When ordered K₀.₅Na₀.₅BaBr₃ in R3 is calculated with HSE, the density is 3.365 g/cm³, the mean distance to the nearest neighbour is 3.107 Å, the lattice constant a is 8.075 Å, the lattice constant c is 21.40 Å and the mean distance from the Na site to its 6 nearest neighbours is 3.065 Å.